Relaxed structures from a DFT study of an O vacancy holding one H in amorphous Ga-Sn-Zn oxide (Ga:Sn:Zn = 1:2:4)

They can include metastable forms and reference structures, such as a clean host or a free molecule. Learned potentials proposed many of the starting structures, and made any amorphous part.

A periodic cell (Ga10HO94Sn20Zn40, charge +1), relaxed in r2SCAN:
165
Lattice="12.6784 0 0 0 12.6784 0 0 0 12.6784" pbc="T T T"
Sn 7.093 7.047 0.002
O 8.821 10.035 0.016
O 6.123 2.114 0.197
O 2.991 9.391 0.314
O 5.468 5.879 0.504
Zn 2.516 0.553 0.565
O 10.725 7.568 0.746
Zn 11.528 12.661 0.748
O 10.205 2.83 0.783
O 8.213 0.501 0.859
Zn 2.868 3.535 0.877
Zn 4.854 11.267 0.868
Sn 12.176 3.053 1.238
O 0.879 6.6 1.226
Zn 8.859 11.405 1.417
Zn 9.023 4.194 1.472
Sn 12.453 8.29 1.665
O 7.797 7.574 1.804
O 1.262 3.721 1.894
O 5.73 12.604 1.947
Ga 4.627 5.902 2.132
O 12.312 1.282 2.158
Sn 6.873 1.547 2.153
O 3.915 4.236 2.234
O 11.516 4.626 2.25
Zn 9.739 7.025 2.309
Zn 3.108 9.136 2.296
O 10.543 12.064 2.269
O 2.7 0.592 2.467
O 7.476 3.453 2.457
O 11.066 9.481 2.508
O 4.287 7.595 2.602
O 4.12 10.711 2.613
O 1.262 8.992 2.793
Sn 0.648 5.382 2.929
O 8.052 10.628 3.023
Ga 7.739 8.855 3.108
Zn 10.159 1.014 3.236
O 9.157 5.326 3.159
Ga 1.036 0.686 3.255
O 11.869 7.014 3.323
O 5.269 1.859 3.509
Sn 4.455 12.504 3.49
O 8.15 0.821 3.674
O 5.6 5.314 3.736
Ga 4.636 3.535 3.754
Sn 11.396 10.863 3.813
O 2.197 6.083 4.012
O 0.504 11.73 4.025
Zn 10.716 4.415 4.113
Sn 7.504 4.902 4.172
O 9.169 8.023 4.155
Zn 4.988 7.466 4.354
Zn 1.526 7.86 4.358
O 10.381 2.485 4.478
O 6.527 8.571 4.478
O 1.09 1.78 4.662
O 0.031 4.466 4.675
Sn 7.911 11.714 4.775
O 5.941 11.933 4.849
O 10.082 12.005 4.888
Sn 10.985 7.641 5.064
O 3.378 12.551 5.223
Zn 8.634 2.064 5.311
O 7.233 3.33 5.307
Zn 1.981 11.137 5.279
O 3.773 3.496 5.353
O 11.498 9.592 5.423
Zn 2.767 1.818 5.534
Zn 12.154 2.352 5.454
O 2.223 9.238 5.457
Zn 3.051 5.323 5.663
O 10.605 5.702 5.727
O 7.503 6.207 5.764
O 0.159 7.298 5.943
O 4.318 6.857 6.034
Sn 7.88 8.25 5.976
O 8.289 10.204 6.049
Sn 12.582 5.316 6.522
Zn 5.017 11.849 6.539
O 8.388 0.53 6.551
Zn 5.93 2.886 6.623
Zn 3.605 8.52 6.628
Ga 10.132 12.528 6.713
O 11.674 0.822 6.783
O 9.704 7.923 6.866
Zn 0.754 9.045 6.896
H 9.482 3.651 7.018
O 12.468 3.362 7.131
Zn 5.936 6.263 7.062
O 1.853 5.279 7.256
Zn 10.527 9.627 7.28
O 1.544 11.13 7.287
O 5.157 1.232 7.363
O 2.112 1.62 7.398
O 4.346 10.135 7.4
Zn 0.764 0.169 7.512
O 5.485 4.501 7.498
Zn 9.765 6.069 7.584
O 6.767 7.984 7.752
O 6.411 11.615 7.956
Zn 1.62 3.438 8.082
O 10.2 11.341 8.093
O 11.64 5.894 8.232
O 2.319 8.439 8.206
O 12.176 9.403 8.319
Ga 3.61 1.208 8.41
Zn 11.72 2.039 8.398
O 7.302 2.604 8.357
Sn 6.979 0.682 8.538
Ga 8.878 3.542 8.489
Zn 5.996 9.849 8.576
Zn 2.345 6.576 8.794
Sn 2.801 10.39 8.768
Ga 4.747 4.09 9.052
O 8.727 5.351 9.072
O 12.616 0.347 9.323
Zn 11.941 11.136 9.326
O 3.364 12.3 9.255
O 10.23 2.589 9.4
O 3.474 2.787 9.372
O 3.92 5.695 9.385
Zn 7.433 7.654 9.605
O 0.656 3.93 9.721
Zn 9.075 11.001 9.694
Zn 0.086 8.454 9.881
O 7.51 9.689 9.929
O 8.217 0.013 10.047
Sn 12.122 5.523 10.107
O 4.399 9.929 10.165
O 1.333 10.222 10.238
O 5.734 0.958 10.326
O 1.054 6.733 10.336
O 11.209 7.372 10.588
O 10.643 10.249 10.59
Zn 4.66 11.935 10.708
O 5.457 3.98 10.841
O 6.24 6.731 10.826
Zn 9.234 5.732 10.968
Zn 1.758 3.347 11.133
Zn 0.052 0.761 11.152
O 8.294 2.537 11.326
O 10.782 4.594 11.269
Sn 4.504 5.747 11.313
Zn 4.631 2.223 11.395
Sn 10.303 2.534 11.428
O 8.625 7.612 11.363
O 3.432 7.376 11.523
O 10.827 0.617 11.745
Sn 7.328 0.756 11.745
Ga 4.295 8.927 11.728
Ga 7.246 10.053 11.73
Sn 10.322 8.744 11.846
O 12.664 2.607 12.015
O 6.264 11.591 12.016
Zn 6.992 3.772 12.118
O 2.791 4.848 12.054
O 2.905 2.13 12.215
Zn 1.772 6.596 12.228
Sn 1.6 10.557 12.189
O 3.388 11.818 12.243
O 6.004 8.884 12.529
O 8.15 5.241 12.646
O 0.017 9.327 12.587
O 0.723 12.301 12.676

A periodic cell (Ga10HO94Sn20Zn40, charge +1), relaxed in HSE06:
165
Lattice="12.6784 0 0 0 12.6784 0 0 0 12.6784" pbc="T T T"
O 6.132 2.109 0.2
O 3.15 9.515 0.319
O 5.465 5.892 0.502
Zn 2.482 0.595 0.579
O 10.741 7.622 0.726
O 10.213 2.842 0.779
Zn 11.556 12.652 0.751
O 8.191 0.487 0.869
Zn 2.845 3.573 0.896
Zn 4.775 11.272 0.881
Sn 12.173 3.054 1.246
O 0.848 6.593 1.228
Zn 8.866 11.393 1.426
Zn 8.999 4.18 1.471
Sn 12.481 8.308 1.636
O 7.825 7.587 1.775
O 1.24 3.743 1.905
O 5.689 12.62 1.936
O 12.334 1.286 2.144
Ga 4.645 5.891 2.134
Sn 6.859 1.532 2.156
O 3.934 4.234 2.238
O 11.507 4.623 2.247
Zn 9.771 7.029 2.303
Zn 3.142 9.125 2.293
O 10.556 12.059 2.261
O 2.694 0.6 2.481
O 7.479 3.423 2.473
O 11.122 9.509 2.473
O 4.287 7.569 2.618
O 4.095 10.731 2.663
O 1.291 8.973 2.766
Sn 0.616 5.396 2.928
O 8.052 10.618 3.028
Ga 7.754 8.845 3.101
Zn 10.142 0.994 3.228
O 9.14 5.323 3.151
Ga 1.033 0.68 3.265
O 11.848 7.029 3.309
O 5.274 1.859 3.517
Sn 4.454 12.514 3.501
O 8.141 0.798 3.653
O 5.622 5.299 3.729
Ga 4.638 3.531 3.762
Sn 11.408 10.855 3.807
O 2.152 6.091 4.004
O 0.504 11.719 4.019
Zn 10.707 4.406 4.106
O 9.183 8.023 4.144
Sn 7.511 4.891 4.172
Zn 5.016 7.441 4.357
Zn 1.496 7.872 4.352
O 10.379 2.474 4.461
O 6.548 8.55 4.466
O 1.068 1.76 4.676
O 0.013 4.476 4.673
Sn 7.909 11.71 4.774
O 5.947 11.94 4.839
O 10.094 11.974 4.865
Sn 10.979 7.632 5.059
O 3.383 12.565 5.226
Zn 8.627 2.035 5.281
O 7.26 3.339 5.32
O 3.738 3.517 5.329
Zn 1.993 11.132 5.282
O 11.488 9.574 5.402
Zn 2.752 1.831 5.533
Zn 12.134 2.341 5.463
O 2.209 9.23 5.466
Zn 3.014 5.334 5.643
O 10.598 5.702 5.716
O 7.501 6.21 5.743
O 0.134 7.289 5.946
O 4.314 6.853 6.029
Sn 7.884 8.247 5.965
O 8.266 10.193 6.029
O 8.398 0.483 6.479
Sn 12.561 5.31 6.515
Zn 5.032 11.864 6.534
Zn 3.607 8.524 6.623
Zn 6.027 2.894 6.704
Ga 10.127 12.494 6.689
O 11.658 0.799 6.788
O 9.697 7.916 6.851
Zn 0.772 9.019 6.922
H 9.518 3.647 7.025
Zn 5.934 6.252 7.04
O 12.448 3.361 7.132
O 1.822 5.284 7.247
Zn 10.565 9.597 7.281
O 1.553 11.132 7.293
O 5.167 1.25 7.406
O 2.109 1.634 7.405
O 4.351 10.144 7.39
Zn 0.772 0.171 7.517
O 5.512 4.498 7.555
Zn 9.756 6.06 7.574
O 6.774 7.983 7.734
O 6.427 11.627 7.952
Zn 1.589 3.446 8.086
O 10.196 11.316 8.078
O 11.628 5.88 8.222
O 2.343 8.446 8.208
O 7.364 2.548 8.335
O 12.196 9.398 8.343
Ga 3.602 1.223 8.415
Zn 11.699 2.012 8.388
Ga 8.913 3.522 8.498
Sn 6.932 0.672 8.604
Zn 6.005 9.858 8.556
Zn 2.313 6.581 8.795
Sn 2.817 10.396 8.754
Ga 4.701 4.112 9.074
O 8.732 5.321 9.066
O 3.39 12.298 9.229
O 12.614 0.338 9.326
Zn 11.93 11.137 9.314
O 10.242 2.576 9.425
O 3.456 2.793 9.382
O 3.885 5.709 9.414
Zn 7.393 7.667 9.605
O 0.654 3.966 9.732
Zn 9.08 11 9.689
O 7.513 9.691 9.933
Zn 0.084 8.498 9.96
Sn 12.105 5.539 10.093
O 4.418 9.93 10.15
O 8.188 12.673 10.075
O 1.393 10.232 10.243
O 5.734 0.972 10.349
O 1.026 6.742 10.342
O 11.19 7.373 10.585
O 10.649 10.229 10.605
Zn 4.655 11.934 10.71
O 6.212 6.736 10.832
O 5.424 3.998 10.856
Zn 9.217 5.703 10.958
Zn 1.747 3.376 11.147
Zn 0.047 0.758 11.158
O 8.302 2.514 11.338
O 10.785 4.592 11.251
Sn 4.482 5.765 11.331
Zn 4.623 2.236 11.429
Sn 10.309 2.535 11.441
O 8.601 7.585 11.35
O 3.424 7.395 11.573
Ga 4.343 8.916 11.699
Ga 7.235 10.068 11.728
O 10.833 0.632 11.758
Sn 7.321 0.749 11.769
Sn 10.255 8.719 11.818
O 12.656 2.617 12.028
O 6.25 11.594 12.019
Zn 6.985 3.761 12.086
O 2.781 4.874 12.068
O 2.893 2.168 12.236
Zn 1.745 6.606 12.227
Sn 1.677 10.58 12.179
O 3.371 11.899 12.221
O 6.035 8.864 12.511
O 8.132 5.232 12.636
O 0.184 9.282 12.566
Sn 7.09 7.037 12.677
O 8.815 10.036 12.672
O 0.731 12.283 12.665

A periodic cell (Ga10HO94Sn20Zn40, charge +1), relaxed in r2SCAN:
165
Lattice="12.6784 0 0 0 12.6784 0 0 0 12.6784" pbc="T T T"
O 3.285 9.592 0.359
Zn 2.477 0.633 0.517
O 5.532 5.887 0.537
O 8.244 0.427 0.614
Zn 11.547 0 0.733
O 10.801 7.634 0.658
O 10.258 2.82 0.83
Zn 4.618 11.13 0.887
Zn 3.04 3.597 1.024
Sn 12.259 3.051 1.283
O 0.897 6.605 1.255
Zn 8.884 11.376 1.379
Zn 9 4.164 1.482
O 7.87 7.65 1.744
Sn 12.5 8.307 1.655
O 7.307 3.27 1.82
Sn 6.827 1.344 1.853
O 5.733 12.351 1.86
O 1.359 3.709 1.951
Zn 9.759 6.943 2.091
O 12.356 1.267 2.158
O 11.616 4.652 2.227
O 10.539 12.076 2.237
Ga 4.905 5.862 2.256
Zn 3.196 8.988 2.342
O 2.707 0.546 2.419
O 4.153 4.208 2.394
O 11.1 9.502 2.461
O 4.411 7.538 2.699
O 1.325 9.001 2.762
O 4.025 10.652 2.804
Sn 0.707 5.389 2.946
O 9.182 5.368 2.974
O 8.106 10.529 3.002
Ga 1.069 0.667 3.243
Zn 10.037 0.977 3.235
Ga 7.766 8.748 3.176
O 5.294 1.726 3.335
O 11.931 7.047 3.358
Sn 4.437 12.482 3.425
O 8.083 0.728 3.471
O 5.953 5.426 3.809
Sn 11.425 10.87 3.779
Ga 5.037 3.524 3.873
Zn 10.7 4.574 4.021
O 0.52 11.733 4.027
O 2.196 6.118 4.055
O 9.126 7.957 4.269
O 10.5 2.509 4.371
Zn 1.453 7.881 4.356
Zn 5.149 7.312 4.459
O 1.167 1.762 4.649
O 6.564 8.594 4.587
O 0.011 4.471 4.697
Sn 7.851 4.867 4.653
Sn 7.992 11.558 4.729
O 10.077 12.032 4.821
O 6.066 12.178 4.865
Zn 6.988 1.4 4.989
H 9.758 2.556 4.997
O 6.535 3.208 5.088
Sn 10.964 7.644 5.079
O 3.429 12.548 5.211
Zn 2.016 11.125 5.251
Zn 12.294 2.453 5.439
O 3.852 3.514 5.372
O 11.475 9.609 5.391
Zn 2.833 1.836 5.522
O 2.171 9.23 5.472
Zn 3.023 5.311 5.643
O 10.58 5.697 5.753
O 0.126 7.312 5.985
O 4.326 6.798 6.122
Sn 7.899 8.266 6.111
O 8.356 10.199 6.122
O 7.575 6.253 6.192
O 8.247 0.45 6.384
Zn 4.949 11.804 6.472
Sn 12.551 5.341 6.554
Zn 3.569 8.482 6.592
Ga 10.06 12.631 6.634
O 11.62 0.903 6.71
Zn 5.486 3.114 6.685
Zn 0.733 9.063 6.899
O 9.745 7.937 6.958
O 12.456 3.383 7.163
O 5.129 1.291 7.292
O 1.837 5.281 7.264
Zn 5.881 6.356 7.28
Zn 10.536 9.682 7.26
O 4.296 10.122 7.327
O 1.536 11.188 7.252
Zn 0.753 0.23 7.445
O 2.133 1.671 7.39
Zn 9.655 6.032 7.629
O 5.703 4.566 7.82
O 6.7 8.113 7.863
O 6.316 11.621 7.888
O 10.212 11.435 8.013
O 7.552 2.562 8.109
Zn 1.591 3.451 8.134
O 2.297 8.445 8.198
Sn 6.982 0.698 8.318
O 11.562 5.854 8.251
O 12.184 9.47 8.323
Ga 3.625 1.212 8.406
Zn 11.647 2.035 8.362
Zn 5.959 9.885 8.586
Sn 2.791 10.402 8.717
Zn 2.316 6.587 8.792
Ga 4.721 4.126 9.221
O 8.726 5.254 9.185
O 3.377 12.297 9.22
O 12.612 0.402 9.267
Ga 8.572 3.41 9.309
Zn 11.941 11.204 9.264
O 3.498 2.762 9.422
O 10.311 2.703 9.474
O 3.836 5.699 9.495
Zn 9.106 11.058 9.624
Zn 7.417 7.765 9.663
O 8.299 0.132 9.829
O 0.714 4.014 9.784
Zn 0.13 8.539 9.908
O 7.574 9.784 9.915
O 5.767 1.028 10.09
Sn 12.123 5.578 10.113
O 4.428 9.919 10.1
O 1.392 10.246 10.233
O 1.051 6.788 10.352
O 11.212 7.447 10.527
O 10.678 10.335 10.575
Zn 4.702 11.955 10.636
O 6.142 6.869 10.848
O 5.443 4.026 10.984
Zn 9.27 5.753 11.043
Zn 0.069 0.726 11.115
O 8.317 2.725 11.161
Zn 1.752 3.442 11.25
Zn 4.582 2.18 11.299
O 8.624 7.637 11.315
O 10.855 4.667 11.367
Sn 4.473 5.795 11.417
Sn 7.346 0.759 11.497
Sn 10.434 2.587 11.499
O 3.41 7.441 11.631
O 10.848 0.635 11.723
Ga 4.409 8.917 11.659
Ga 7.277 10.127 11.711
Sn 10.302 8.787 11.768
O 6.291 11.657 11.809
O 12.666 2.607 12.034
O 2.791 4.907 12.194
Zn 1.733 6.634 12.24
Sn 1.719 10.588 12.177
O 3.376 11.94 12.152
O 2.924 2.24 12.286
Zn 6.888 3.745 12.486
O 6.069 8.953 12.534
O 6.034 1.871 12.637
O 8.156 5.294 12.623
O 0.244 9.278 12.573
O 0.731 12.301 12.645
Sn 7.112 7.085 12.668
O 8.856 10.046 12.653

A periodic cell (Ga10HO94Sn20Zn40, charge +1), relaxed in HSE06:
165
Lattice="12.6784 0 0 0 12.6784 0 0 0 12.6784" pbc="T T T"
O 3.314 9.607 0.343
Zn 2.468 0.639 0.523
O 5.532 5.912 0.54
O 8.23 0.419 0.619
Zn 11.569 0.005 0.744
O 10.813 7.684 0.652
O 10.276 2.842 0.823
Zn 4.621 11.142 0.891
Zn 3.026 3.614 1.038
Sn 12.265 3.057 1.286
O 0.874 6.608 1.253
Zn 8.894 11.372 1.383
Zn 8.999 4.172 1.489
Sn 12.522 8.326 1.642
O 7.881 7.678 1.719
O 7.32 3.246 1.798
Sn 6.822 1.338 1.854
O 5.736 12.354 1.867
O 1.346 3.734 1.956
O 12.396 1.274 2.132
Zn 9.771 6.959 2.076
O 11.621 4.65 2.225
O 10.548 12.087 2.247
Ga 4.924 5.853 2.26
Zn 3.228 8.99 2.335
O 2.705 0.536 2.428
O 4.168 4.208 2.392
O 11.149 9.534 2.442
O 4.403 7.511 2.719
O 1.35 8.985 2.744
O 4.029 10.668 2.804
Sn 0.686 5.404 2.942
O 9.189 5.391 2.958
O 8.106 10.529 3.008
Ga 1.071 0.659 3.249
Ga 7.777 8.745 3.171
Zn 10.008 0.963 3.255
O 5.281 1.725 3.305
O 11.928 7.066 3.354
Sn 4.441 12.488 3.424
O 8.066 0.72 3.472
O 5.97 5.403 3.803
Sn 11.421 10.873 3.783
Ga 5.032 3.51 3.869
Zn 10.69 4.59 4.011
O 0.509 11.729 4.028
O 2.159 6.119 4.056
Zn 1.437 7.891 4.349
O 9.14 7.976 4.265
O 10.497 2.506 4.359
Zn 5.184 7.276 4.459
O 6.578 8.577 4.573
O 1.144 1.746 4.659
O 12.674 4.485 4.695
Sn 7.865 4.831 4.665
Sn 7.976 11.551 4.727
O 10.064 12.008 4.818
O 6.063 12.181 4.858
Zn 7.019 1.401 5.014
H 9.748 2.595 4.966
O 6.498 3.185 5.095
Sn 10.96 7.642 5.071
O 3.43 12.551 5.199
Zn 2.014 11.12 5.26
Zn 12.275 2.456 5.438
O 3.827 3.513 5.355
O 11.459 9.6 5.373
Zn 2.812 1.831 5.526
O 2.163 9.224 5.481
Zn 3.006 5.321 5.633
O 10.584 5.711 5.752
O 0.105 7.312 5.987
O 4.327 6.798 6.118
Sn 7.9 8.26 6.099
O 8.311 10.193 6.108
O 7.562 6.262 6.162
O 8.245 0.429 6.372
Sn 12.54 5.345 6.544
Zn 4.954 11.816 6.47
Zn 3.575 8.488 6.59
Ga 10.046 12.61 6.627
O 11.597 0.891 6.716
Zn 5.429 3.121 6.672
O 9.733 7.937 6.948
Zn 0.754 9.03 6.923
O 12.434 3.391 7.158
O 5.119 1.301 7.319
O 1.815 5.289 7.256
Zn 5.888 6.335 7.262
Zn 10.567 9.658 7.26
O 4.297 10.133 7.325
O 1.548 11.194 7.262
O 2.13 1.685 7.407
Zn 0.756 0.233 7.462
Zn 9.665 6.031 7.626
O 5.685 4.55 7.831
O 6.707 8.109 7.848
O 6.314 11.641 7.894
O 10.202 11.41 8
O 7.578 2.534 8.121
Zn 1.559 3.466 8.131
O 11.57 5.85 8.247
O 2.321 8.447 8.205
Zn 11.624 2.025 8.35
O 12.202 9.464 8.335
Sn 6.957 0.706 8.351
Ga 3.616 1.219 8.425
Zn 5.968 9.89 8.563
Sn 2.8 10.405 8.713
Zn 2.314 6.585 8.809
Ga 4.722 4.128 9.245
O 8.739 5.226 9.175
O 3.38 12.294 9.215
O 12.601 0.391 9.27
Ga 8.59 3.388 9.316
Zn 11.924 11.199 9.256
O 3.514 2.757 9.448
O 10.32 2.686 9.495
O 3.831 5.691 9.519
Zn 9.101 11.057 9.617
Zn 7.389 7.776 9.664
O 8.279 0.123 9.845
O 0.719 4.037 9.792
Zn 0.127 8.556 9.949
O 7.572 9.781 9.915
O 5.77 1.022 10.107
Sn 12.12 5.587 10.105
O 4.434 9.918 10.092
O 1.428 10.245 10.237
O 1.036 6.789 10.359
O 11.204 7.443 10.534
O 10.673 10.314 10.575
Zn 4.701 11.946 10.638
O 6.145 6.854 10.853
O 5.439 4.036 11.004
Zn 9.26 5.743 11.032
Zn 0.061 0.728 11.119
O 8.331 2.711 11.165
Zn 4.58 2.19 11.32
Zn 1.756 3.462 11.261
O 10.858 4.669 11.34
O 8.614 7.632 11.313
Sn 4.476 5.8 11.429
Sn 7.343 0.748 11.51
Sn 10.444 2.596 11.509
O 3.422 7.444 11.633
Ga 4.419 8.917 11.648
O 10.857 0.656 11.743
Ga 7.276 10.123 11.708
Sn 10.271 8.776 11.754
O 6.295 11.651 11.812
O 12.665 2.624 12.043
O 2.799 4.922 12.204
Zn 1.74 6.648 12.248
Sn 1.749 10.595 12.169
O 3.377 11.95 12.157
O 2.919 2.25 12.305
Zn 6.906 3.729 12.478
O 6.08 8.936 12.511
O 6.041 1.855 12.637
O 8.151 5.299 12.616
O 0.313 9.268 12.569
O 8.859 10.054 12.635
O 0.743 12.287 12.628
Sn 7.113 7.079 12.665

A periodic cell (Ga10HO94Sn20Zn40, charge +1), relaxed in r2SCAN:
165
Lattice="12.6784 0 0 0 12.6784 0 0 0 12.6784" pbc="T T T"
O 6.017 1.892 0.013
O 8.228 5.298 0.005
Sn 7.13 7.065 0.014
O 8.833 10.031 0.014
O 2.917 9.28 0.276
Zn 2.544 0.551 0.542
O 5.575 5.797 0.502
O 8.234 0.455 0.672
O 10.732 7.527 0.676
Zn 11.549 12.584 0.674
O 10.299 2.749 0.845
Zn 4.852 11.139 0.844
Zn 3.123 3.591 1.062
O 0.872 6.587 1.219
Sn 12.316 2.989 1.283
Zn 8.807 11.381 1.406
Zn 9.056 4.092 1.479
Sn 12.403 8.241 1.676
O 7.34 3.288 1.849
O 7.817 7.66 1.804
O 1.403 3.705 1.94
Sn 6.808 1.384 1.974
O 5.889 12.298 1.962
O 12.363 1.185 2.115
O 11.623 4.577 2.214
Zn 9.705 6.954 2.168
O 10.555 11.968 2.174
Ga 4.995 5.851 2.254
Zn 3.099 8.963 2.263
O 2.666 0.397 2.438
O 4.256 4.208 2.456
O 4.33 7.503 2.622
O 10.928 9.305 2.598
O 4.094 10.564 2.583
O 1.226 8.981 2.754
Sn 0.686 5.366 2.941
Zn 10.228 0.967 3.079
O 9.234 5.248 3.051
O 8.152 10.556 3.076
Ga 1.03 0.53 3.25
O 5.134 1.642 3.25
Ga 7.711 8.807 3.232
O 11.866 6.961 3.351
Sn 4.447 12.353 3.435
O 8.139 0.844 3.54
O 6.14 5.79 3.749
Sn 11.313 10.789 3.78
Ga 4.777 3.287 3.986
Zn 10.75 4.341 4.049
O 2.141 6.138 4.047
O 0.44 11.594 3.998
O 8.969 7.653 4.244
O 10.493 2.403 4.312
Zn 5.029 7.45 4.403
Zn 1.416 7.881 4.354
Sn 7.936 5.542 4.529
O 6.514 8.657 4.648
O 1.035 1.578 4.692
O 0 4.45 4.702
Sn 7.895 11.756 4.732
O 5.928 11.863 4.82
O 10.075 12.031 4.801
Zn 8.674 2.085 5.042
H 6.065 3.305 4.952
Sn 10.898 7.584 5.067
O 3.457 3.477 5.227
O 3.354 12.471 5.179
Zn 1.921 11.113 5.296
Zn 12.159 2.327 5.426
O 11.368 9.53 5.401
Zn 2.728 1.737 5.526
O 8.238 3.849 5.54
O 2.116 9.212 5.491
Zn 2.963 5.296 5.64
O 10.467 5.663 5.727
O 0.045 7.263 5.99
O 8.416 10.263 6.009
O 4.248 6.856 6.071
O 7.502 6.385 6.278
Sn 7.763 8.426 6.253
O 8.345 0.562 6.364
Zn 4.963 11.844 6.5
Zn 6.663 3.363 6.582
Sn 12.505 5.287 6.554
Zn 3.544 8.54 6.628
Ga 10.077 12.518 6.633
O 11.604 0.824 6.757
Zn 0.706 8.984 6.921
O 9.628 7.935 6.976
O 12.404 3.329 7.141
O 5.126 1.135 7.332
O 1.783 5.27 7.283
Zn 5.722 6.385 7.297
Zn 10.515 9.624 7.283
O 1.468 11.143 7.293
O 2.098 1.623 7.418
O 4.246 10.182 7.396
Zn 0.723 0.201 7.466
O 5.535 4.51 7.52
Zn 9.609 6.015 7.639
O 6.508 11.514 7.813
O 6.573 8.146 7.931
O 10.177 11.368 8.042
Zn 1.556 3.411 8.093
O 7.468 2.553 8.217
O 2.276 8.426 8.234
O 11.521 5.808 8.256
O 12.152 9.405 8.327
Sn 6.878 0.647 8.373
Ga 3.614 1.175 8.395
Zn 11.604 1.988 8.362
Zn 5.862 9.937 8.686
Zn 2.347 6.544 8.812
Sn 2.719 10.405 8.766
Ga 4.747 4.032 9.035
O 8.7 5.241 9.213
O 12.577 0.354 9.28
Zn 11.906 11.153 9.293
O 3.281 12.301 9.303
O 3.512 2.726 9.423
Ga 8.565 3.408 9.392
O 3.964 5.673 9.353
O 10.276 2.657 9.482
Zn 9.046 11.059 9.641
Zn 7.415 7.788 9.693
O 0.735 3.963 9.784
O 8.237 0.134 9.88
Zn 0.111 8.444 9.865
O 7.509 9.786 9.955
Sn 12.139 5.521 10.114
O 5.722 0.939 10.162
O 4.355 9.92 10.153
O 1.291 10.191 10.264
O 1.066 6.729 10.364
O 11.211 7.389 10.57
O 10.61 10.306 10.56
Zn 4.613 11.94 10.711
O 5.534 3.965 10.822
O 6.243 6.79 10.852
Zn 0.092 0.734 11.098
Zn 9.32 5.802 11.073
O 8.315 2.715 11.208
Zn 1.802 3.389 11.247
Zn 4.594 2.215 11.292
Sn 4.572 5.708 11.306
O 10.85 4.617 11.351
O 8.637 7.67 11.353
Sn 10.438 2.547 11.511
O 3.475 7.324 11.478
Sn 7.311 0.742 11.577
O 10.854 0.601 11.697
Ga 4.282 8.896 11.706
Sn 10.358 8.799 11.826
Ga 7.252 10.076 11.758
O 6.251 11.611 11.904
O 0.012 2.581 12.025
O 2.896 4.836 12.157
Sn 1.571 10.526 12.213
O 2.956 2.186 12.333
Zn 1.846 6.578 12.269
O 3.389 11.746 12.271
Zn 6.909 3.751 12.538
O 5.979 8.921 12.547
O 12.579 9.402 12.649
O 0.743 12.302 12.618
